Computed values

When SmNi2P2 (Fmmm) (+3% biaxial strain in the (001) plane) is calculated with PBEsol, the a-axis length is 5.633 Å, the length of lattice vector b is 5.639 Å, the cell parameter along the c axis is 9.167 Å, the crystallographic density D_x is 7.521 g/cc, the mean distance to the closest neighbouring atom is 2.435 Å and the shortest center-to-vertex distance in the Ni coordination polyhedron is 2.285 Å.
When Ca2SSe2Sr (Immm) (under biaxial strain of -2.4% in the (001) plane) is calculated with PET-MAD-S 1.6 (machine-learned potential), the strain-induced change in total energy is 10.37 meV/atom and the mean in-plane stress σ_∥ (positive = tensile) is -2.709 GPa.